Computed values

| Crystal | Space group | Theory | Volume [Å³/atom] |
|---|---|---|---|
| MgFeF₄ | C2/c | r2SCAN | 11.1 |
| Cs₄AuBr₃ | Cmmm | PBEsol | 46.1 |
| Co4Pd3 | Immm | MACE-MPA-0 (machine-learned potential) | 13.0 |
| YZr2Ga | Cmcm | PET-OMAD-S (machine-learned potential) | 22.8 |